Calculated properties

When tetrakis(dimethylamido)hafnium adsorbed on a full inhibitor layer of ethanethiol (bound by EtSH → C2H5S* + ½ H2; 6.1 per nm²), less one molecule per cell, on bare W(110) (1.48 nm² cell, gas at 10 Pa) is calculated with transition-state theory on rev-vdW-DF2//r2SCAN+rVV10 (remark: not checked against measurements; with estimated vibrations), the log10(θ) at adsorption-desorption equilibrium for the intact molecule, 250 °C, reactions ignored is -11.6. When an isolated neutral Cu–Y atom pair (lowest electronic state found) is calculated with scalar-relativistic r2SCAN, the HOMO level at 2 Å separation is -3.25 eV and the HOMO level at 2.2 Å separation is -3.54 eV. When a surface Mo atom (bonded to O and 10 Mo, and to Cl of the adsorbate; 1.1 Å below the adsorbate-free surface's top heavy atom) beside reacted AlMe2Cl (split into CH3AlCl (on Mo and O) and CH3 (on Mo)) on Mo(110)-(2×1) with 0.5 ML of O in threefold hollow sites (coverage 0.89 per nm²) is calculated with RPBE ΔSCF on r2SCAN+rVV10 geometries (remark: its lab check passed, but had no case like this; other products may be lower), the Mo 3d5/2 core-electron binding energy (CEBE) from E_F on a scale anchored to one measured line is 227.87 eV and the binding energy offset of the molybdenum 3d5/2 photoemission peak from the substrate's own peak is -0.02 eV. When the reaction O-H* + HfCp2Cl2 → O-Hf(C5H5)2Cl* + HCl (HfCp2Cl2 = dichlorobis(cyclopentadienyl)hafnium) at a full inhibitor layer of acetylacetone (enol) (bound by Hacac + OH* → C5H7O2* + H2O; 3.3 per nm²) on amorphous HfO2 with 6.7 OH/nm² (1.19 nm² cell) is calculated with optB88-vdW//r2SCAN+rVV10 (remark: not checked against measurements; from a constrained structure, not a true saddle; one patch of a glass that a learned potential made), the TS energy relative to separated reactants is 2.70 eV, the E_a from the adsorbed state is 3.64 eV and the ΔE_TS = E_TS(with inhibitor) − E_TS(without inhibitor), best site on each surface is 3.38 eV.